Computed values

When the (100) surface of Sr2IrCuO6 (I4/m) (10.6 Å film) is calculated with r2SCAN (remark: not the ground state), the largest spin moment on one atom is 1.192 μB.
We ran r2SCAN+D3(BJ)-ATM on LaY5Bi6 (C2/m) and found that its density of states within about 0.4 eV of the Fermi level is 0.119 states/eV per atom.
We ran r2SCAN on a selenium substitutional on arsenic (Se_As) in In₂AlN₂As (P3m1) (1 in every 4 substituted) and found that its lattice constant a is 3.687 Å, its lattice constant c is 9.070 Å, its mean distance from the doped site to its 4 nearest neighbours is 2.517 Å and its change in volume per atom is 0.908 %.
We ran PBEsol on TiIr₂Cu (P4/mmm) and found that its density of states within about 0.4 eV of the Fermi level is 0.717 states/eV per atom.